{"formula": "Ni4Ru", "sg": "Immm", "case": "(010) face, 5.3 Å slab", "xc": "DFT-PBEsol", "N(E) within ~0.2 eV of E_F [states/eV per atom]": 1.752, "DOS spin polarization near E_F [%]": -16.99, "highest spin magnetic moment among all atomic sites [μB]": 0.585}
{"formula": "In4AlP2As3", "sg": "Imm2", "case": "Si substituting for P (next to 4 In), 1 in 6", "xc": "BEEF-vdW", "calculated width of the largest electronic gap close to E_F [eV]": 0.350, "calculated gap between the highest occupied and lowest unoccupied levels [eV]": 0.000}
{"formula": "monoclinic iron(III) arsenate", "case": "(010) face, 12.2 Å slab", "xc": "r2SCAN+rVV10", "remark": "not the ground state; doubtful: it includes the strain energy of another functional's geometry", "γ_surf [J/m^2]": 0.9}
{"formula": "Mg4STe3", "sg": "Pmn21", "case": "arsenic-on-sulfur substitution (As_{S}), 1 out of 4", "xc": "SevenNet-l3i5 (machine-learned potential)", "substitutional energy [eV]": 2.1}
{"formula": "Ti3Nb2Al2C3", "sg": "R-3m", "case": "neutral N interstitial, 40-atom cell, from the pure elements", "xc": "optB88-vdW", "remark": "doubtful: it includes the strain energy of another functional's geometry", "energy of formation [eV]": -0.7}
{"formula": "211 MAX phase AlCTi2", "case": "tungsten-on-aluminum substitution (W_{Al}), 1 out of 8", "xc": "mTASK", "N(E) within ~0.4 eV of E_F [states/eV per atom]": 0.475}
{"formula": "La2Rh2Au", "sg": "Cmmm", "case": "(110) surface, 7.6 Å film", "xc": "WC", "work function [eV]": 2.1}
{"formula": "diamond cubic elemental tin", "case": "substitutional lead impurity (Pb_{Sn}), 1 out of 32", "xc": "DFT-PBEsol", "N(E) within ~0.4 eV of E_F [states/eV per atom]": 0.099}
{"formula": "Ge11Si", "sg": "C2", "xc": "DFT-r2SCAN", "cell parameter a [angstrom]": 5.646, "lattice constant b [angstrom]": 16.96, "lattice parameter c [angstrom]": 5.651}
{"formula": "RhSn", "sg": "P63/mmc", "xc": "DFT (LDA)", "remark": "doubtful: it includes the strain energy of another functional's geometry", "ΔH_f [eV atom⁻¹]": -0.5}
{"formula": "CoPtSe4", "case": "gallium-on-cobalt substitution (Ga_{Co}) in a sheet, 1 out of 6", "xc": "HSEsol", "N(E) within ~0.4 eV of E_F [states/eV per atom]": 0.337}
{"formula": "CoNi6Pd", "sg": "Cmmm", "xc": "DFT-PBEsol", "N(E) within ~0.4 eV of E_F [states/eV per atom]": 1.383, "DOS spin polarization near E_F [%]": -65.31, "highest spin magnetic moment among all atomic sites [μB]": 1.823}
{"formula": "MgPbSSe", "sg": "P-6m2", "xc": "DFT-PBEsol", "directionally averaged hole effective mass (harmonic mean) [m0]": 0.300, "Voigt–Reuss–Hill shear modulus [GPa]": 26.35, "isotropic Young's modulus in the Voigt–Reuss–Hill (VRH) scheme [GPa]": 69.17, "C11 [GPa]": 86.49, "C12 [GPa]": 44.81}
{"formula": "Au2Ba7Ga2Y", "sg": "I4/mmm", "case": "small pair separation", "xc": "DFT-PBEsol", "remark": "doubtful", "pairwise interaction energy ΔE_int (positive = repulsive) [eV]": 0.052}
{"formula": "Ba2S", "sg": "P4/nmm", "case": "neutral vacant barium site (Va_{Ba}) (13-fold site), 24-atom host supercell", "xc": "DFT-r2SCAN", "avg. 1NN radial relaxation around the defect (+ outward, − inward) [angstrom]": 0.189, "largest displacement of a host atom [angstrom]": 0.189}
{"formula": "Ni5AsTe2", "case": "sheet", "xc": "DFT (LDA)", "calculated gap between the highest occupied and lowest unoccupied levels [eV]": 0.000}